Calculations on gaseous WOS (name: oxosulfidotungsten) with B2GP-PLYP-D3(BJ)//ωB97X-D3(BJ) (remark: not checked against measurements; spin-contaminated) yield a negative-ion vertical detachment energy of 2.57 eV.

Calculations on gaseous HfF4(NMe3) (name: tetrafluoro(trimethylamine)hafnium) with B2GP-PLYP-D3(BJ)//ωB97X-D3(BJ) (remark: not checked against measurements; the ion is at best metastable) yield a negative-ion vertical detachment energy of 1.38 eV.

With B2GP-PLYP-D3(BJ)//ωB97X-D3(BJ), we obtain for gaseous C3F6 (name: hexafluoropropene) (remark: not checked against measurements) a negative-ion vertical detachment energy of 2.00 eV.

Calculations on gaseous Htriaz (name: 1,3-diisopropyltriazene) with B2GP-PLYP-D3(BJ)//ωB97X-D3(BJ) (remark: not checked against measurements; more diffuse functions might bind the anion more; the ion is at best metastable) yield a negative-ion vertical detachment energy of -0.06 eV.